According to DFT (PBEsol), TiN(001) (film thickness 18.9 Å) has a WF of 2.99 eV. Experiment gives TiN (Fm-3m) a work function of 4.7 eV.

At the SevenNet-0 (machine-learned potential) level, a neutral vacant Te site (Vac(Te)) (3-fold site) in AuBiTe4 (P2/m) (relative to the pure elements, supercell of 24 atoms) shows a formation energy of 0.34 eV.

At the DFT (PBE) level, Pt5NiGe3Si(010) (Amm2) (film thickness 5.2 Å) shows a D(E) averaged from about 0.2 eV below to about 0.2 eV above EF of 0.440 states/eV per atom.

At the DFT (PBEsol) level, rock-salt PbSe(110) (film thickness 6.5 Å) shows a WF of 4.47 eV.